Computed values

PBE-D3 run on N2 on NaF(001) at −1% strain finished: vacuum level shift = -0.030 eV